Simulation summary

Crystal	Space group	Functional	Remark	Result
hexagonal U-V-Ir compound U₂VIr₃	P6₃/mmc, #194	r2SCAN	the magnetic order is undecided	site magnetic moment (max.) 1.80 Bohr magnetons; saturation magnetic polarisation Js 0.48 T; abs((N_↑ − N_↓)/(N_↑ + N_↓)) at EF 38 %; energetic preference for ferromagnetism over the lowest-lying alternative ordering 1.7 meV per magnetic atom
cubic Co-Ni-Pd compound CoNi₆Pd	Fm3̄m, #225	r2SCAN	-	site magnetic moment (max.) 1.99 Bohr magnetons; saturation magnetic polarisation Js 0.86 T; abs((N_↑ − N_↓)/(N_↑ + N_↓)) at EF 70 %; energetic preference for ferromagnetism over the lowest-lying alternative ordering 81 meV per magnetic atom
Y2CoVN4	C2/m	r2SCAN	-	site magnetic moment (max.) 1.67 Bohr magnetons; saturation magnetic polarisation Js 0.12 T; abs((N_↑ − N_↓)/(N_↑ + N_↓)) at EF 90 %; energetic preference for ferromagnetism over the lowest-lying alternative ordering 6 meV per magnetic atom
triclinic iron scandium tantalum oxide (FeScTaO₅)	P1̄, #2	r2SCAN+U	-	site magnetic moment (max.) 3.37 Bohr magnetons; saturation magnetic polarisation Js 0.00 T; energetic preference for ferromagnetism over the lowest-lying alternative ordering -4 meV per magnetic atom
cubic strontium manganese oxide (SrMn₃O₄)	P4̄3m, #215	HSE06	-	site magnetic moment (max.) 4.05 Bohr magnetons; saturation magnetic polarisation Js 0.00 T; energetic preference for ferromagnetism over the lowest-lying alternative ordering -118 meV per magnetic atom
orthorhombic indium vanadium oxide (InVO₃)	Pnma, #62	r2SCAN+U	the magnetic order is undecided	site magnetic moment (max.) 1.53 Bohr magnetons; saturation magnetic polarisation Js 0.00 T; energetic preference for ferromagnetism over the lowest-lying alternative ordering -1 meV per magnetic atom
HfFe2Pt5	P4/mmm	r2SCAN	the magnetic order is undecided	site magnetic moment (max.) 3.40 Bohr magnetons; saturation magnetic polarisation Js 0.72 T; abs((N_↑ − N_↓)/(N_↑ + N_↓)) at EF 67 %
tetragonal Ti-In compound TiIn	P4/mmm, #123	r2SCAN	-	site magnetic moment (max.) 1.07 Bohr magnetons; saturation magnetic polarisation Js 0.00 T; abs((N_↑ − N_↓)/(N_↑ + N_↓)) at EF 0.00 %; energetic preference for ferromagnetism over the lowest-lying alternative ordering -17.2 meV per magnetic atom
orthorhombic V₄PoTe₃	Pmm2, #25	r2SCAN+rVV10	-	site magnetic moment (max.) 2.53 Bohr magnetons; saturation magnetic polarisation Js 0.00 T; energetic preference for ferromagnetism over the lowest-lying alternative ordering -154 meV per magnetic atom
hexagonal scandium zirconium sulfide (Sc₃Zr₄S₇)	P6̄, #174	r2SCAN+rVV10	-	site magnetic moment (max.) 0.20 Bohr magnetons; saturation magnetic polarisation Js 0.00 T; abs((N_↑ − N_↓)/(N_↑ + N_↓)) at EF 0.00 %; energetic preference for ferromagnetism over the lowest-lying alternative ordering -10 meV per magnetic atom
rhombohedral copper zinc nickel oxide (Cu₂ZnNiO₅)	R3̄m, #166	r2SCAN+U	the magnetic order is undecided	site magnetic moment (max.) 1.56 Bohr magnetons; saturation magnetic polarisation Js 0.26 T; abs((N_↑ − N_↓)/(N_↑ + N_↓)) at EF 100 %; energetic preference for ferromagnetism over the lowest-lying alternative ordering -140 meV per magnetic atom
orthorhombic yttrium manganese aluminum boride (YMn₃AlB)	Amm2, #38	r2SCAN	-	site magnetic moment (max.) 3.02 Bohr magnetons; saturation magnetic polarisation Js 0.00 T; abs((N_↑ − N_↓)/(N_↑ + N_↓)) at EF 0.00 %; energetic preference for ferromagnetism over the lowest-lying alternative ordering -6 meV per magnetic atom
monoclinic actinium nickel chromium oxide (Ac₂NiCrO₆)	C2/m, #12	r2SCAN+U	-	site magnetic moment (max.) 1.76 Bohr magnetons; saturation magnetic polarisation Js 0.38 T; energetic preference for ferromagnetism over the lowest-lying alternative ordering 18 meV per magnetic atom
triclinic rhodium fluoride (Rh₃F₄)	P1, #1	r2SCAN	the magnetic order is undecided	site magnetic moment (max.) 1.24 Bohr magnetons; abs((N_↑ − N_↓)/(N_↑ + N_↓)) at EF 5 %; energetic preference for ferromagnetism over the lowest-lying alternative ordering 0.0 meV per magnetic atom
trigonal nickel indium telluride (NiIn₂Te₄)	P3̄m1, #164	r2SCAN+rVV10	-	site magnetic moment (max.) 1.17 Bohr magnetons; saturation magnetic polarisation Js 0.00 T; energetic preference for ferromagnetism over the lowest-lying alternative ordering -105 meV per magnetic atom
monoclinic bismuth nickel sulfide (Bi₂Ni₂S₅)	C2/m, #12	r2SCAN+rVV10	-	site magnetic moment (max.) 1.33 Bohr magnetons; saturation magnetic polarisation Js 0.00 T; energetic preference for ferromagnetism over the lowest-lying alternative ordering -102 meV per magnetic atom